DFT results

Q: What does PET-OMat-S+D3(BJ) (machine-learned potential) give for trigonal Cd2AsBr in No. 156 (remark: doubtful: the cell is unstable against strain in DFT)?
A: The bulk modulus B$_0$ is 29 GPa.

Task: estimate the DFT (PBEsol) result for tetragonal Sr$_6$GeN$_2$S in P4/mmm.
Answer: bulk modulus B$_0$ 48 GPa